## amorphous multicomponent oxide with In, Ga and Zn cations in a mole ratio of 2:3:1, O atom (bonded to 2 Ga and 1 Zn; 2.82 Å from the defect) at an O vacancy (charge 0; the missing O was bonded to 1 In and 2 Ga; nearest metals Ga at 1.6 Å, In at 1.7 Å, Ga at 2.8 Å, Ga at 3.2 Å and Ga at 3.6 Å)
LAK on r²SCAN geometries results
remark: such values missed their lab check; a learned potential made the glass; includes a lasting rearrangement of the glass
¹⁷O quadrupole coupling constant (C_Q): 4.41 MHz

## V_Ga near the SiO2/GaN interface on the polar faces of GaN, interface 2: N-polar GaN(000-1) against SiO2, site 3.9 Å into GaN with 4 N neighbours
HSE06 hybrid DFT results
remark: one site in one model; this method missed its lab check
optical (vertical) defect level for charge 0 → -1, referenced to the valence band edge of GaN: 1.90 eV
E_rel (q: 0 → -1, after the vertical transition): 0.59 eV
optical (vertical) defect level for charge -1 → 0, referenced to the valence band edge of GaN: 0.81 eV
E_rel (q: -1 → 0, after the vertical transition): 0.50 eV
mass-weighted displacement ΔQ between charge states 0 and -1: 2.8 amu^½ Å

## NW (Pm-3m), B diffusing interstitially
r2SCAN meta-GGA results
remark: not checked against measurements; a lower path may have been missed
activation barrier for 3D migration neglecting zero-point vibrational energy: 5.52 eV
activation barrier for 3D migration including zero-point vibrational energy: 5.48 eV

## aqueous-phase oxidation of Si(OH)F-Si at its Si-Si bond (edge site, H-passivated Si10 cluster, (100) model) by H2O2 with HCl, multi-step oxidation pathway, 3 extra explicit waters, 1 mol L⁻¹ pre-associated etchant
ωB97M-V/C-PCM//B3LYP-D4 results
remark: this method missed its lab check
Gibbs free energy of association of the separated reactants into the reactant complex at 25 °C: 14.4 kJ mol⁻¹
G_rel of the intermediate (adduct, 25 °C, separated reactants as reference): 53.7 kJ mol⁻¹
Gibbs free energy of TS2 (Si–O bond formation, Si–Si and O–O bond cleavage, 2 H transfers) relative to the separated reactants at 25 °C: 68.5 kJ mol⁻¹
relative free energy of the product complex (PC) at 25 °C, with the sum of the isolated reactants set to zero: -518.7 kJ mol⁻¹

## (100) surface of Si0.5Ge0.5, reconstructed p(2×2) with buckled dimers and initially bare, after adsorbing 8.2 H per square nanometre, reaction 1/2 H2(g) → H(surface), A = 1.23 nm² per surface cell
r²SCAN+rVV10 results
remark: this method missed its lab check on metals; a rebuilt layer, which a real surface needn't reach; one random arrangement of the alloy
mean reaction energy between zero coverage and this coverage: -0.70 eV
avg. reaction energy, initial coverage 6.5 nm⁻², final coverage as stated: -0.06 eV

## HF-assisted Si(NHSiH3)2F-NHSiH3 + H2O reaction (aqueous Si–N cleavage, silicon nitride cluster model), extra explicit waters: 3, etchant: 1 M, mechanism: associative
ωB97M-V/SMD//B3LYP-D4 results
remark: this method missed its lab check; another of the molecules may react from a side branch more easily; ωB97M-V's Si-N barriers are far below those from measured etch rates
ΔE‡_elec(gas) contribution to ΔG‡ (25 °C): 8.4 kJ mol⁻¹
implicit-solvent correction to the activation free energy at 25 °C: -13.4 kJ mol⁻¹
ΔZPVE term in ΔG‡ (25 °C): 2.0 kJ mol⁻¹
thermal correction to ΔH‡ at 25 °C (ZPE not included): -4.0 kJ mol⁻¹
entropic contribution (−TΔS‡) to the Gibbs free energy of activation at 25 °C: 65.6 kJ mol⁻¹

## zincite (OZn), (Mg(Zn)–Ag(Zn)) defect complex, charge +1, spin 1, about C1 symmetry, nucleus: Zn with 4 O at 1.95 to 2.03 Å, 3.31 Å from the atom with the most spin
PBEsol on HSE06 geometries results
zinc-67 nuclear quadrupole coupling constant (NQCC): 10.3 MHz
N↑ − N↓ in the atom's Voronoi cell: 0.009 electrons

## the reaction Co(CH3C(O)CHC(CH2)O)(acac)2* → Co(acac)2* + CH3C(O)CHC(CH2)O* on Al/Co-terminated CoAl(110), acac: acetylacetonate
optB88-vdW//rev-vdW-DF2 results
remark: this method puts whole depositions too far uphill; close to its periodic image, so may depend on the cell's size; the program warned about an electronic state
reaction energy relative to isolated adsorbed species, without coadsorbate interactions: -1.00 eV

## Si(001) with an overlayer of Si4O5N2, Si atom (bonded to 3 O at 1.62 to 1.68 Å and 1 N at 1.75 Å; 4.4 Å from the defect's centre; 2.8 Å into the amorphous Si4O5N2 from the other interface) at interstitial H (charge +1; 4.9 Å into the amorphous Si4O5N2 from the interface) in a stack
HSE06 hybrid DFT results
remark: one small model of the interface
q_Si (IAO, ground state): 1.74 e

## HfSi grown by thermal ALD on Si-terminated HfSi(210) (indexed with b < c < a) from Hf(N(CH3)2)4 and SiH2Cl2 in sequence, doses: 10 Pa for 2 s then 100 Pa for 10 s, with 5 s purges
a mean-field microkinetic model on RPBE//rev-vdW-DF2 (worse than guessing on published processes) results
remark: this model missed its lab check; growth from the precursor alone may be false; the model has no sink for the precursor's carbon, so any that stays limits growth; saturation is unsure, as dense layers rebuild the surface; no growth of HfSi; that may be false, as this functional puts deposition too far uphill
net Hf gain per ALD cycle at a substrate temperature of 400 °C: 0.00 atoms/nm²
net Si gain per ALD cycle at a substrate temperature of 400 °C: 0.00 atoms/nm²

## Ge(100)-(2×1):H,OH with one of each on every dimer and all OH along the same edge of the row, N atom (in C8H25HfN4; bonded to 2 C and Hf; one of 2 alike) of reacted Hf(NMe2)4 (turned into C8H26HfN4O (with H2O from the slab, on Ge and O)), adsorbate coverage of 0.78 per nm²
HSE06 ΔSCF on r²SCAN+rVV10 geometries results
remark: not checked against measurements; other products may be lower
N 1s CLS vs. the N site with one Hf and 2 C as bonded neighbours in gas-phase TDMAHf: -1.29 eV

## Ru2Al3 (I4/mmm), Sc migration by the vacancy mechanism, on Al's site, paired with a vacancy of Al, rich limits set by the pure elements or spontaneous vacancies, ignoring other compounds
RPBE on r²SCAN geometries results
remark: the same calculation in r2SCAN missed its lab check; an upper bound; diffusion in real samples may be far faster
diffusion activation energy at the equilibrium vacancy concentration under Ru-rich conditions: 2.83 eV
diffusion activation energy at the equilibrium vacancy concentration under Al-rich conditions: 3.95 eV